formula; case; functional; remark; result
surface reaction Hf(NH3)_ads → Hf(NH2)_ads + H_ads on HfN(100), Hf/N termination; -; optB88-vdW//rev-vdW-DF2; "this method puts whole depositions too far uphill; the program warned about an electronic state"; surface reaction energy ΔE, each adsorbate in its own cell -1.55 eV
breakup of adsorbed SiH2N(C(CH3)(NCH(CH3)2))(CH(CH3)2) into surface-bound iPr-amd and SiH2 fragments on the Ni-terminated δ-Ni2Si(100) slab (bulk axes b < a < c); iPr-amd: N,N'-diisopropylacetamidinate; rev-vdW-DF2; not checked against measurements; surface reaction energy ΔE, each adsorbate in its own cell 0.14 eV
reaction CoCl* + H* → Co* + HCl* on Co/Si-terminated CoSi2(110); -; RPBE//rev-vdW-DF2; this method puts whole depositions too far uphill; surface reaction energy ΔE, each adsorbate in its own cell 0.37 eV
hydroxylated monoclinic ZrO2(-111) with 4.5 bridging OH nm⁻²; "reaction O-H* + HfCl4 → O-HfCl3* + HCl at a full inhibitor layer of (dimethylamino)trimethylsilane (bound by SiMe3(NMe2) + H* → SiC3H9* + C2H7N; 3.0 per nm²), 1.33 nm² cell"; rev-vdW-DF2//r2SCAN+rVV10; "not checked against measurements; the separated products may be too high"; ΔE, separated reactants → separated products 2.07 eV
surface reaction MoF3_ads → MoF2_ads + F_ads on single-crystal Mo(321); -; optB88-vdW//rev-vdW-DF2; this method puts whole depositions too far uphill; surface reaction energy ΔE, each adsorbate in its own cell -0.69 eV
otherwise bare Al0.5Ga0.5N(10-10); reaction H* + H* → H2(g) (recombinative desorption) at two bonded surface atoms (Ga-H and N-H), 1.27 nm² cell; HSE06-D3(BJ)//r2SCAN+rVV10; "not checked against measurements; one random arrangement of the alloy"; "reaction energy including product desorption 2.00 eV; surface reaction energy excluding product desorption 1.80 eV; desorption energy of the gaseous product 0.20 eV"
bond-breaking step CH3CH2OH* → CH2CH2OH* + H* on fluorine-precovered iridium (111), 11.6 F nm⁻²; 1.03 nm² cell; optB88-vdW//rev-vdW-DF2; not checked against measurements; surface reaction energy ΔE, each adsorbate in its own cell -0.04 eV
surface reaction CHCCHCCCHCHO_ads → CHCCHCCCHCO_ads + H_ads on single-crystal Ru(10-11); -; RPBE//rev-vdW-DF2; not checked against measurements; surface reaction energy ΔE, each adsorbate in its own cell -0.55 eV